Relaxed structures from a DFT study of a free-standing 1.24 nm diameter [100] nanowire of TaAs (I41md); 24 atoms per repeat

They can include metastable forms, forms that only their symmetry keeps from distorting, and reference structures, such as a clean host or a free molecule. Many lattices were held, and may come from another functional.

A wire (12 As and 12 Ta atoms, spin-polarized), relaxed in r2SCAN:
24
Lattice="3.4446 0 0 0 23.2 0 0 -11.6 20.0918" pbc="T F F"
Ta 0 2.891 5.732
Ta 0 6.883 5.72
As 1.722 4.888 5.816
As 1.722 0.986 5.88
As 1.722 8.759 5.899
Ta 0 4.912 7.912
Ta 0 1.462 7.986
Ta 0 8.276 8.039
As 1.723 10.052 8.939
As 1.722 3.219 8.958
As 1.722 6.553 9.041
As 1.722 -0.349 9.055
Ta 1.722 1.468 10.704
Ta 1.722 8.302 10.979
Ta 1.722 4.844 11.052
Ta 1.722 11.11 11.242
As 0 6.628 11.923
As 0 2.936 12.009
As 3.444 11.779 13
Ta 1.722 9.699 13.447
Ta 1.722 3.877 13.704
Ta 1.722 6.631 13.88
As 0 8.394 14.923
As 0 5 15.26
